Tungsten-site molybdenum in WZn6 (No. 225) (1 of 4 replaced) was studied in PET-OMat-S (machine-learned potential), where its ΔE_sub equals -0.48 eV.